First-principles data

SrPt2Ge2 [I4/mmm] | DFT (r2SCAN) | net magnetic moment: 0.00 μB per atom
W3Si2O12 [C2/c] | r2SCAN+U | net magnetic moment: 0.00 μB per atom
Li2In4AlAs3Se4 [C2] | r2SCAN+rVV10 | net magnetic moment: 0.00 μB per atom
LaNb3O6 [P-62m] | DFT (r2SCAN) | net magnetic moment: 0.00 μB per atom
LaRh4Sn3Sb9 [R3] | r2SCAN+rVV10 | net magnetic moment: 0.00 μB per atom
Sc3Ni2Os4 [Cmcm] | DFT (r2SCAN) (remark: the magnetic order is undecided) | net magnetic moment: 0.06 μB per atom
CsNb3O8 [Cmcm] | hybrid DFT (HSE06) | net magnetic moment: 0.00 μB per atom
Pb3HfSn2O9 [P-3] | r2SCAN+rVV10 | net magnetic moment: 0.00 μB per atom
Au2InGaTe4 [I-4] | DFT (r2SCAN) | net magnetic moment: 0.00 μB per atom
Ac4SbS3 [I4/mmm] | DFT (r2SCAN) | net magnetic moment: 0.00 μB per atom
Sc7B8O3 [P-3m1] | DFT (r2SCAN) | net magnetic moment: 0.00 μB per atom
ScSbSe3 [P6_3/m] | r2SCAN+rVV10 | net magnetic moment: 0.00 μB per atom
InAl3N4 [P-43m] | DFT (r2SCAN) | net magnetic moment: 0.00 μB per atom
aluminum orthovanadate [C222_1] | r2SCAN+U | net magnetic moment: 0.00 μB per atom
Ca2PdO4 [Pbam] | DFT (r2SCAN) | net magnetic moment: 0.00 μB per atom
Li5Nb5WO18 [P1] | r2SCANh | net magnetic moment: 0.00 μB per atom
andalusite-type Al2GeO5 | hybrid DFT (HSE06) | net magnetic moment: 0.00 μB per atom
Ba2NbVO6 [I4/mmm] | r2SCAN+U | net magnetic moment: 0.00 μB per atom
discandium trisulfide [R-3c] | r2SCAN+rVV10 | net magnetic moment: 0.00 μB per atom
Sc4SbTe3 [I4/mmm] | r2SCAN+rVV10 | net magnetic moment: 0.00 μB per atom
Nd6YGa [P4/mmm] | DFT (r2SCAN) (remark: 4f moments left out) | net magnetic moment: 0.00 μB per atom
NaMoO2 [P6_3mc] | r2SCAN+U | net magnetic moment: 0.00 μB per atom
Ba3HfSn2S9 [P6_3/mmc] | DFT (r2SCAN) | net magnetic moment: 0.00 μB per atom
Ca2HgAsP [Cmc21] | r2SCAN+rVV10 | net magnetic moment: 0.00 μB per atom